HSE12s gives Ga5InN6 [P31m, trigonal] a calculated bandgap energy of 2.8 eV.

HSE06 predicts that FeSn2 [Fmmm, orthorhombic] has a calculated bandgap energy of 0.0 eV.

HSE06+D3(BJ) gives CaCd3Cl4F4 [Pm, monoclinic] a calculated bandgap energy of 4.9 eV.

HSEsol gives GaLi2O4V [I-4, tetragonal] a calculated bandgap energy of 2.9 eV.

PBEsol predicts that NiAs-type AsTi [P63/mmc, hexagonal] (+3% [11-20]/[1-100] shear strain) has a calculated bandgap energy of 0.0 eV.

MVS predicts that Rb2GeCl5Br [I4mm] has a calculated bandgap energy of 2.8 eV.

r2SCAN predicts that AgMgZn2 [Cmmm, orthorhombic] has a calculated bandgap energy of 0.0 eV.

HSE06 predicts that AlCuPdZn [F-43m, cubic] has a calculated bandgap energy of 0.0 eV.

MS1 predicts that ordered NbRh2Zn0.5Hg0.5 [Cmmm, orthorhombic] has a calculated bandgap energy of 0.0 eV.

HSE06 gives Y3PtAl3Sn2 [P-62m] (on the lattice of Y3CoAl3Sn2) a calculated bandgap energy of 0.0 eV.

PBEsol+DMFT gives LuO6SbTi [P312, trigonal] a calculated bandgap energy of 4.5 eV.

HLE17 gives CrNaS4Ti [Cm, monoclinic] (P = 2.5 GPa) a calculated bandgap energy of 0.4 eV.

r²SCAN+rVV10 gives Au6Cu [P4/mmm, tetragonal] a calculated bandgap energy of 0.0 eV.

WC gives Al3CuGe2La3 [P-62m, hexagonal] a calculated bandgap energy of 0.0 eV.

PBEsol gives Ba2SSe [R-3m] (-0.8% uniaxial strain along [0001]) a calculated bandgap energy of 1.8 eV.

HSE06 gives ordered Mg0.25Zn0.75SiAs2 [P1, triclinic] a calculated bandgap energy of 1.8 eV.